Computed values

VNi₇ [#225], neutral vanadium-on-nickel antisite (next to 12 Ni), 32-atom cell / r²SCAN / average outward displacement of the defect's nearest neighbors: -0.006 angstrom / largest atomic shift in the host crystal: 0.006 angstrom
Mg15Mn [P-6m2], neutral Mg vacancy (site 3 of 5), 48-atom cell / GGA-PBEsol / average outward displacement of the defect's nearest neighbors: -0.036 angstrom / largest atomic shift in the host crystal: 0.080 angstrom
MgZrGa₆ [#123], neutral magnesium vacancy, 32-atom cell / r²SCAN / average outward displacement of the defect's nearest neighbors: -0.100 angstrom / largest atomic shift in the host crystal: 0.133 angstrom
In3GaAl4As8 [Pm], neutral As vacancy (site 8 of 8), 32-atom cell / r²SCAN / average outward displacement of the defect's nearest neighbors: -0.197 angstrom / largest atomic shift in the host crystal: 0.543 angstrom
LaYAsSb [R3m], neutral Sb-on-As antisite, 28-atom cell / r²SCAN / average outward displacement of the defect's nearest neighbors: 0.093 angstrom / largest atomic shift in the host crystal: 0.106 angstrom
ScCr₂Pd₉ [#123], neutral chromium-on-palladium antisite (site 3 of 4), 48-atom cell / r²SCAN (remark: not the ground state) / average outward displacement of the defect's nearest neighbors: -0.008 angstrom / largest atomic shift in the host crystal: 0.093 angstrom
Ta₃NiS₆ [#182], neutral nickel-on-sulfur antisite, 40-atom cell / r²SCAN / average outward displacement of the defect's nearest neighbors: -0.036 angstrom / largest atomic shift in the host crystal: 0.166 angstrom
Ba₂MgPtO₆ [#225], neutral oxygen vacancy, 30-atom cell / r²SCAN / average outward displacement of the defect's nearest neighbors: 0.105 angstrom / largest atomic shift in the host crystal: 0.171 angstrom
ScTl₂BiSe₄ [#10], neutral bismuth vacancy, 32-atom cell / r²SCAN / average outward displacement of the defect's nearest neighbors: 0.062 angstrom / largest atomic shift in the host crystal: 0.346 angstrom
BaCo₂Ga₃ [#63], neutral gallium-on-cobalt antisite, 24-atom cell / GGA-PBEsol / average outward displacement of the defect's nearest neighbors: 0.074 angstrom / largest atomic shift in the host crystal: 0.191 angstrom
MgSc₂Mn [#123], neutral scandium-on-magnesium antisite, 32-atom cell / GGA-PBEsol / average outward displacement of the defect's nearest neighbors: 0.007 angstrom / largest atomic shift in the host crystal: 0.076 angstrom
NbW2MoSe8 [Cm], neutral W vacancy (site 1 of 2), 24-atom cell / r²SCAN+D3(BJ) / average outward displacement of the defect's nearest neighbors: 0.080 angstrom / largest atomic shift in the host crystal: 0.523 angstrom
diyttrium carbide electride, neutral yttrium vacancy, 36-atom cell / r²SCAN / average outward displacement of the defect's nearest neighbors: 0.294 angstrom / largest atomic shift in the host crystal: 0.319 angstrom
fergusonite-type europium orthotantalate, neutral tantalum vacancy, 24-atom cell / GGA-PBEsol / average outward displacement of the defect's nearest neighbors: 0.369 angstrom / largest atomic shift in the host crystal: 0.398 angstrom
In₂NP [#156], neutral indium vacancy (site 4 of 6), 36-atom cell / r²SCAN / average outward displacement of the defect's nearest neighbors: 0.412 angstrom / largest atomic shift in the host crystal: 0.659 angstrom
Zr₄NbN₅ [#166], neutral nitrogen vacancy (site 3 of 3), 30-atom cell / r²SCAN / average outward displacement of the defect's nearest neighbors: 0.058 angstrom / largest atomic shift in the host crystal: 0.063 angstrom
Y₃NbO₇ [#20], neutral niobium vacancy, 44-atom cell / r²SCAN / average outward displacement of the defect's nearest neighbors: 0.197 angstrom / largest atomic shift in the host crystal: 0.600 angstrom
Ti3Mo13 [Amm2], neutral Mo vacancy (site 4 of 7), 32-atom cell / r²SCAN / average outward displacement of the defect's nearest neighbors: -0.051 angstrom / largest atomic shift in the host crystal: 0.113 angstrom
Ba2ScPd4Sn3 [P-4m2], neutral Pd-on-Sn antisite (5-fold site), 30-atom cell / r²SCAN / average outward displacement of the defect's nearest neighbors: -0.087 angstrom / largest atomic shift in the host crystal: 0.290 angstrom
HfZrMoRh [#216], neutral rhodium-on-zirconium antisite, 32-atom cell / r²SCAN / average outward displacement of the defect's nearest neighbors: -0.046 angstrom / largest atomic shift in the host crystal: 0.131 angstrom
Sr₃Mg₉Zn₂ [#71], neutral magnesium-on-zinc antisite, 42-atom cell / r²SCAN / average outward displacement of the defect's nearest neighbors: 0.102 angstrom / largest atomic shift in the host crystal: 0.111 angstrom
InAlPSb [#11], neutral indium-on-aluminum antisite, 32-atom cell / GGA-PBEsol / average outward displacement of the defect's nearest neighbors: 0.107 angstrom / largest atomic shift in the host crystal: 0.354 angstrom
La₄AgAl [#123], neutral aluminum-on-lanthanum antisite (next to 4 Ag, 1 Al and 9 La), 24-atom cell / r²SCAN / average outward displacement of the defect's nearest neighbors: -0.151 angstrom / largest atomic shift in the host crystal: 0.429 angstrom
La2Ag2SiSn [P3m1], neutral Si vacancy, 24-atom cell / GGA-PBEsol / average outward displacement of the defect's nearest neighbors: 0.069 angstrom / largest atomic shift in the host crystal: 0.910 angstrom